Sr2HfTaO6 (P4/mmm), m/n superlattice, m = 2, n = 2 by MACE-MPA-0 (machine-learned potential) => mean atomic volume 13.8 Å3/atom
CrFeCN (P3m1), 1 + 1 superlattice by GGA-PBE => mean atomic volume 9.6 Å3/atom
TaGeSi (Fdd2) by PET-MAD-S 1.6 (machine-learned potential) => mean atomic volume 15.1 Å3/atom
CoNiGe4 (R-3m) by LDA => mean atomic volume 14.4 Å3/atom
K2SnGeSb2 (P3m1), 2 + 2 superlattice by GGA-PBEsol => mean atomic volume 33.6 Å3/atom
ordered CsSn0.5Ge0.5Br3 (P4/mmm), m/n superlattice, m = 2, n = 2 by r²SCAN (remark: doubtful: differences from other cells or methods may come from unequal k-meshes, smearings or other settings) => mean atomic volume 37.2 Å3/atom
HfSnCO (R3m) by GGA-PBEsol => mean atomic volume 16.6 Å3/atom
FeCoPdNi (Pmmm) by SevenNet-l3i5 (machine-learned potential) => mean atomic volume 12.3 Å3/atom